MnPS3 (manganese phosphorus trisulfide) in C2/m, (001)-plane biaxial strain: +1% by rev-vdW-DF2 => magnetic moment 0.00 μB per atom
Ni2YSi2 in I4/mmm, same cell size and shape as YPd2Si2 by PET-MAD-S 1.6 (machine-learned potential) (remark: without LO-TO splitting) => highest zone-center phonon 301 cm⁻¹